First-principles data

Compound; Symmetry; Case; Method; Remark; Result; expt.
ordered GaAs0.2Sb0.8; I-4m2, #119; -; HISS+SOC; -; calculated minimum direct band gap 0.740 eV; GaAs0.2Sb0.8 (alloy, F-43m): band gap 0.68 eV (polycrystal, 300 K, optical)
ZnPb3O4; Pmm2, #25; -; r2SCAN+rVV10; -; "density ρ 8.342 g/cm3; ⟨dNN⟩ 2.150 Å; unit-cell parameter a 3.903 Å; lattice constant b 8.072 Å; average distance from the Pb site to its 4 nearest neighbors 2.321 Å"; -
BaSr2Zn3O6; C2, #5; -; rigid-ion Morse (force field); -; cell volume per atom 16 Å³/atom; -
Zr2RuZn; P4/mmm, #123; -; HSE06; -; lowest optical-branch frequency at the BZ center (negative for an imaginary mode) 113.1 1/cm; -
Sr2CuO2Br; R-3m, #166; -; r²SCAN; -; "VRH shear modulus G 19.89 GPa; Hill-averaged Young's modulus 52.99 GPa; elastic tensor component C11 87.39 GPa; elastic tensor component C12 43.62 GPa; elastic tensor component C13 33.54 GPa"; -
BaSr3Ni4Si4; I4mm, #107; +0.75% biaxial strain in the (100) plane; HSEsol; -; calculated energy gap 0.0 eV; -
Pt4Sn; I4/m, #87; -; r²SCAN; -; "unit-cell parameter a 6.288 Å; length of lattice vector c 4.088 Å; density ρ 18.47 g/cm3; ⟨dNN⟩ 2.782 Å"; -
CaRuIrAs2; I-4m2, #119; -; PBEsol; -; "elastic tensor component C33 45.31 GPa; elastic tensor component C44 21.06 GPa; direction-averaged Drude plasma frequency 3.947 eV; Drude plasma frequency for light polarized in the basal plane 3.421 eV; ωp ∥ c 4.828 eV; orientation-averaged ρλ product 16.85 10⁻¹⁶ Ω m²"; -
RhAu; I41/amd, #141; on the lattice of RhPt; PBEsol; without LO-TO splitting; highest optical phonon frequency at Γ 237 1/cm; -
ordered AlP0.5As0.5; Pmc21, #26; +0.5% uniaxial strain along [100]; mBEEF; -; cell volume per atom 22 Å³/atom; -
AgLi2PS4; I-42m, #121; -; PBEsol; -; incompressibility 43 GPa; -
TiSn3O8; C222, #21; -; r²SCAN; -; average bond length from Sn to its 6 closest atoms 2.061 Å; -